Computed values

We ran HSE06 on a Si vacancy close to the SiO2/strained Si0.75Ge0.25(110) interface (in-plane lattice constant of Si) (8.7 Å into the Si0.75Ge0.25 from interface 1, at a site bonded to 4 Si) (remark: one site in one model; a nearby site is lower; a lower state of another sort isn't counted; this method missed its lab check) and found that its defect transition level (0/-1) above EV of Si0.75Ge0.25 is 0.52 eV, its trap level (0/-1) below EC of Si0.75Ge0.25 is 0.38 eV, its ε(0/-1) − E_VBM, a-SiO2 is 4.35 eV, its separation between the amorphous SiO2 conduction-band edge and the 0/-1 trap level, EC − Et is 3.13 eV, its defect transition level (-1/-2) above EV of Si0.75Ge0.25 is 0.58 eV and its trap level (-1/-2) below EC of Si0.75Ge0.25 is 0.31 eV.

We ran HSE06 on interstitial Ge near the interface of HfO2/SiO2 on Si0.75Ge0.25(001) strained to Si (0.9 Å into the Si0.75Ge0.25 from interface 4, the lower (001) face of Si0.75Ge0.25 against SiO2, bonded to 3 O at charge +2, bonded to 2 Si at charge -1) (remark: one site in one model; one charge is only metastable; this method missed its lab check) and found that its defect transition level (0/-1) above EV of Si0.75Ge0.25 is 1.69 eV, its trap level (0/-1) below EC of Si0.75Ge0.25 is -0.78 eV, its ε(0/-1) − E_VBM, a-HfO2 is 5.19 eV, its separation between the amorphous HfO2 conduction-band edge and the 0/-1 trap level, EC − Et is 0.36 eV, its ε(0/-1) − E_VBM, a-SiO2 is 5.76 eV and its separation between the amorphous SiO2 conduction-band edge and the 0/-1 trap level, EC − Et is 1.71 eV.